Calculated properties

Ge(110) surface with each topmost Ge atom bonded to one F atom, etch step (*Ge)GeF3 + *Ge-F → *Ge + *Ge + GeF4(g) (GeF4 leaving, with a neighbour's F; once the site has reacted with 2 F2), 1.36 nm² cell / r²SCAN+rVV10 (remark: so low a frequency is only rough) / lower bound on the transition state's imaginary frequency 21 cm-1